With r²SCAN+rVV10, we obtain for rutile TiO2 with 2 Zn for Ti and 4 Sb for Ti in 12 formula units (lowest arrangement found, stress-free, space group Cmmm) (remark: not checked against measurements) a largest displacement of O from its ideal site of 0.10 Å.